Calculated properties

compound	space group	case	method	remark	result
trigonal platinum disulfide	P$\bar{3}$m1, trigonal	ultrathin sheet, 1 monolayer	LDA	doubtful	harmonic average of the effective mass of holes over crystal directions 0.695 m_0
tetragonal HfGeSi$_4$N$_8$	I$\bar{4}$, tetragonal	-	GGA-PBEsol	doubtful	harmonic average of the effective mass of holes over crystal directions 2.237 m_0
rhombohedral Li$_{16}$TaNbP$_8$O	R3, rhombohedral	-	GGA-PBEsol	-	harmonic average of the effective mass of holes over crystal directions 1.151 m_0; mixing energy relative to Li$_{16}$Ta$_2$P$_8$O and Li$_{16}$Nb$_2$P$_8$O in the R$\bar{3}$ structure -0.008 meV per atom
BiScSb2Se2Te4	-	sheet	GGA-PBE	-	harmonic average of the effective mass of holes over crystal directions 0.880 m_0; alloy formation energy referenced to the corresponding BiSb$_3$Se$_2$Te$_4$ and BiSc$_3$Se$_2$Te$_4$ sheets -12.15 meV per atom
SrPbSiGeO6	Pmmm	-	GGA-PBE	-	harmonic average of the effective mass of holes over crystal directions 0.625 m_0
cubic CsRbNaScF$_6$	F$\bar{4}$3m, cubic	-	LDA	doubtful	harmonic average of the effective mass of holes over crystal directions 4.125 m_0; max. Γ phonon freq. (computed cell) 520.4 1/cm
Zr3Si3N8	R-3m	-	revPBE	-	harmonic average of the effective mass of holes over crystal directions 0.640 m_0
monoclinic In$_2$Al$_8$P$_5$Sb$_4$As	Cm, monoclinic	-	GGA-PBEsol	-	harmonic average of the effective mass of holes over crystal directions 0.272 m_0; mixing energy relative to In$_2$Al$_8$P$_5$Sb$_5$ and In$_2$Al$_8$P$_5$As$_5$ in the Cm structure 6.210 meV per atom